{"compound": "carbon ditelluride", "space_group": "P4₁2₁2", "system": "at a pressure of 2 GPa", "method": "PET-MAD-S 1.6 (machine-learned potential)", "remark": "doubtful: it includes the strain energy of another functional's geometry", "enthalpy relative to the P42/mnm phase [meV per atom]": -232.3}